Computed values

According to PET-OMat-S (machine-learned potential), FeRh3Al2 in P4/mmm has a minimum optical phonon frequency ω_min at the Γ point (imaginary modes negative) of 112.2 cm⁻¹.
At the PET-MAD-S 1.6+D3(BJ) (machine-learned potential) level, La2STeH2 in P-3m1 shows a minimum optical phonon frequency ω_min at the Γ point (imaginary modes negative) of 88.72 cm⁻¹.
According to rVV10, In2Te2ClBr in Cm has a minimum optical phonon frequency ω_min at the Γ point (imaginary modes negative) of 21.91 cm⁻¹.
At the rVV10 level, C7H10O5 in P1 shows a minimum optical phonon frequency ω_min at the Γ point (imaginary modes negative) of 68.28 cm⁻¹.
According to PET-OMat-S (machine-learned potential), YTlSeTe in P-6m2 has a minimum optical phonon frequency ω_min at the Γ point (imaginary modes negative) of 30.79 cm⁻¹.
According to HSE12, Ir2Ga2Sn intermetallic in P-3m1 has a minimum optical phonon frequency ω_min at the Γ point (imaginary modes negative) of 88.95 cm⁻¹.
At the PBEsol+D3(BJ) level, Li2Ga2Se3Te in C2 shows a minimum optical phonon frequency ω_min at the Γ point (imaginary modes negative) of 54.22 cm⁻¹.
According to GGA-PBEsol, tungsten ruthenium sulfide (W3RuS4) in P-1 has a minimum optical phonon frequency ω_min at the Γ point (imaginary modes negative) of 98.84 cm⁻¹.
At the EAM (force field) level, Fe2Ni5Pd5 intermetallic in Pmm2 (Pmm2 ordered phase, 67% dissimilar pairs) shows a minimum optical phonon frequency ω_min at the Γ point (imaginary modes negative) of 77.13 cm⁻¹.
At the GGA-PBEsol level, Sr2Pd2Ag intermetallic in C2/c shows a minimum optical phonon frequency ω_min at the Γ point (imaginary modes negative) of 61.06 cm⁻¹.
At the r²SCAN+D3(BJ) level, thiourea (CH4N2S) in Pnma (at 4.5 GPa) (remark: doubtful) shows a minimum optical phonon frequency ω_min at the Γ point (imaginary modes negative) of 30.43 cm⁻¹.
According to EAM (force field), MoAg4 intermetallic in I4/m has a minimum optical phonon frequency ω_min at the Γ point (imaginary modes negative) of 103.0 cm⁻¹.